Calculations on a 2D sheet of Mn2SSe2 (two layers, turned 180°, Se over Se) with HSE12s yield a density of states within about 0.2 eV of the Fermi energy of 0.238 states/eV per atom, a spin polarization P close to the Fermi level of 100 % and a maximum spin magnetic moment on a single atom of 4.353 μB. With PET-OMat-S+D3(BJ) (machine-learned potential), we obtain for Cs6TeSe5 (space group P31m) a C44 of 6.83 GPa, a highest zone-center phonon frequency of the computed cell of 252.8 cm^-1, an isotropic Poisson ratio (VRH) of 0.313, a polycrystalline longitudinal sound velocity of 2.256 km s⁻¹, a polycrystalline transverse sound velocity of 1.176 km s⁻¹ and a Debye temperature ΘD from the average sound velocity of 110.0 K. With r²SCAN+rVV10, we obtain for a sheet of Te2Se (two layers, turned 180°, Te over Se) a calculated lowest direct band-gap energy E_dir of 0.648 eV. With hybrid DFT (HSE06), we obtain for tetragonal perovskite barium metatitanate (remark: doubtful: two programs disagree under PBEsol) a median optical transition energy of 9.171 eV.